| Crystal | Space group | System | Theory | Mean density of states in a window of roughly ±0.4 eV centred on E<sub>F</sub> [states/eV per atom] |
|---|---|---|---|---|
| trigonal Cu<sub>2</sub>GeNi<sub>2</sub>SiSr<sub>2</sub> | P3m1 | m/n superlattice, m = 1, n = 1 | TPSS | 0.486 |